## NaCl-type strontium monoxide
DSH results
calculated widest gap near the Fermi level: 6.198 eV
calculated gap between filled and empty levels: 6.198 eV
measured: band gap = 5.77 eV

## Ga7AlP8 (Pm), neutral vacancy on the phosphorus sublattice (V_{P}) (site 3 of 6), 32-atom cell
HSE06 hybrid DFT results
calculated widest gap near the Fermi level: 1.283 eV
calculated gap between filled and empty levels: 0.000 eV

## Sr2CuCrO3S (P4/nmm), copper-site nickel (Ni_{Cu}), 25% Ni
HSE06 hybrid DFT results
remark: doubtful: the run may have ended in a false, metastable or unconverged electronic or spin state
calculated widest gap near the Fermi level: 1.102 eV
calculated gap between filled and empty levels: 0.000 eV

## Sr3Al2As4 (C2/c), aluminum-site gallium (Ga_{Al}), 1 in 8
HSE06 hybrid DFT results
calculated widest gap near the Fermi level: 1.780 eV
calculated gap between filled and empty levels: 1.780 eV

## BaLa2PdO5 (P4/mbm), palladium-site iron (Fe_{Pd}), 1 in 4
DD-PBE0 results
calculated widest gap near the Fermi level: 3.327 eV
calculated gap between filled and empty levels: 3.327 eV
net spin moment of the cell: 2 μB
largest spin moment on one atom: 1.961 μB

## HfVO4 (P2/c), neutral Li interstitial, 24-atom cell
SCAN0 results
remark: doubtful
calculated widest gap near the Fermi level: 2.515 eV
calculated gap between filled and empty levels: 2.515 eV

## Sb4Te3 (R-3m), As substituting for Sb (6-fold site), 1 in 28
HSE06 hybrid DFT results
remark: doubtful
calculated widest gap near the Fermi level: 0.278 eV
calculated gap between filled and empty levels: 0.278 eV

## dicalcium stannate (Imma), tin-site vanadium, 1 in 4
HSE06 hybrid DFT results
calculated widest gap near the Fermi level: 3.556 eV
calculated gap between filled and empty levels: 3.556 eV
net spin moment of the cell: 1 μB
largest spin moment on one atom: 0.856 μB
measured: undoped Ca2SnO4 (Pbam): band gap = 5.05 eV

## HfTeHI (R3m), neutral iodine on the tellurium site (I_{Te}), 28-atom cell
rVV10 results
calculated widest gap near the Fermi level: 1.409 eV
calculated gap between filled and empty levels: 0.000 eV

## Zn6S3Se2Te (P3m1), zinc-site lithium (Li_{Zn}) (site 4 of 6), 1 in 18
HSE06 hybrid DFT results
calculated widest gap near the Fermi level: 1.590 eV
calculated gap between filled and empty levels: 0.000 eV

## K3In2Br5 (I4/mmm)
HSE03 results
calculated widest gap near the Fermi level: 2.263 eV
calculated gap between filled and empty levels: 2.263 eV

## CdMnBr4 (R-3m), neutral interstitial hydrogen (H_{i}), 24-atom cell
rev-vdW-DF2 results
calculated widest gap near the Fermi level: 1.257 eV
calculated gap between filled and empty levels: 1.257 eV

## Na2LiRhCl6 (R3), neutral rhodium self-interstitial (Rh_{i}), 30-atom cell
optB88-vdW results
calculated widest gap near the Fermi level: 0.233 eV
calculated gap between filled and empty levels: 0.233 eV

## Hf3Zr2S9Se (P3m1)
RS-DDH results
calculated widest gap near the Fermi level: 1.156 eV
calculated gap between filled and empty levels: 1.156 eV

## Cd2Zn2Se3Te (C2)
DFT-LDA results
calculated widest gap near the Fermi level: 0.533 eV
calculated gap between filled and empty levels: 0.533 eV

## chalcopyrite zinc silicon diphosphide (I-42d)
TM results
calculated widest gap near the Fermi level: 1.262 eV
calculated gap between filled and empty levels: 1.262 eV
measured: band gap = 2.07 eV (chalcopyrite, 298 K, pseudodirect, possibly indirect)

## Cd5Hg3S8 (P3m1), Te substituting for S (site 3 of 8), 1 in 24
HSE12 results
remark: doubtful
calculated widest gap near the Fermi level: 1.302 eV

## Rb2PuCl6 (P-3m1), plutonium-site bismuth (Bi_{Pu}), 25% Bi
r2SCAN meta-GGA results
remark: doubtful: the moment doesn't fit the electron count, so bands are partly filled on this k-mesh
calculated widest gap near the Fermi level: 0.881 eV
calculated gap between filled and empty levels: 0.000 eV

## NbZn7Se8 (Cm), close pair
HSE06 hybrid DFT results
calculated widest gap near the Fermi level: 0.804 eV
calculated gap between filled and empty levels: 0.239 eV
net spin moment of the cell: 6 μB

## Ga2Al4P3As3 (Pm), neutral vacancy on the aluminum sublattice (V_{Al}) (site 2 of 4), 24-atom cell
GGA-PBEsol results
calculated widest gap near the Fermi level: 0.999 eV
calculated gap between filled and empty levels: 0.000 eV

## In3Al2AsSb4 (C2)
HSE06 hybrid DFT results
calculated widest gap near the Fermi level: 0.971 eV
calculated gap between filled and empty levels: 0.971 eV

## Ta2Ru3Si2 (R3m), neutral silicon on the ruthenium site (Si_{Ru}) (site 1 of 3), 28-atom cell
DD-r2SCANH results
calculated widest gap near the Fermi level: 0.521 eV
calculated gap between filled and empty levels: 0.000 eV

## Hg4Zn2Se3Te3 (Pm)
revPBE0 results
calculated widest gap near the Fermi level: 0.727 eV
calculated gap between filled and empty levels: 0.727 eV

## Tl2ZrBr6 (C2/m)
HSE06 hybrid DFT results
calculated widest gap near the Fermi level: 3.564 eV
calculated gap between filled and empty levels: 3.564 eV

## spinel nickel orthogermanate, nickel-site palladium (Pd_{Ni}), 1 in 8
HSE06 hybrid DFT results
calculated widest gap near the Fermi level: 2.392 eV
calculated gap between filled and empty levels: 2.392 eV
largest spin moment on one atom: 1.724 μB

## thortveitite (scandium pyrosilicate) (C2/m), silicon-site ruthenium (Ru_{Si}), 1 in 8
DD-r2SCANH results
calculated widest gap near the Fermi level: 4.546 eV
calculated gap between filled and empty levels: 4.546 eV

## Cs4H3Br (Pmmm)
HSE06 hybrid DFT results
calculated widest gap near the Fermi level: 3.475 eV
calculated gap between filled and empty levels: 3.475 eV

## Ti2HgCl4 (C2/m), chlorine-site bromine (Br_{Cl}) (site 2 of 2), 6.25% Br
r2SCAN+rVV10 results
remark: doubtful: the cells may differ in a second way, such as a distortion that only some of them made, so their differences needn't come from the stated change
calculated widest gap near the Fermi level: 0.315 eV
calculated gap between filled and empty levels: 0.315 eV

## AlB2N3 (P63mc)
HSEsol results
calculated widest gap near the Fermi level: 5.043 eV
calculated gap between filled and empty levels: 5.043 eV

## CdHgSSe (Pm), Sb substituting for Cd (site 1 of 2), 1 in 8
HSE06 hybrid DFT results
calculated widest gap near the Fermi level: 0.633 eV
calculated gap between filled and empty levels: 0.000 eV

## tetragonal WO3 (P4/ncc), Ag substituting for W, 1 in 8
HSE06 hybrid DFT results
remark: doubtful: the cell isn't fully relaxed
calculated widest gap near the Fermi level: 0.830 eV
calculated gap between filled and empty levels: 0.000 eV
measured: undoped WO3 (monoclinic): band gap = 2.6 eV (approximate value)

## Zn2InPN4 (Pmn21)
HSE06 hybrid DFT results
calculated widest gap near the Fermi level: 2.849 eV
calculated gap between filled and empty levels: 2.849 eV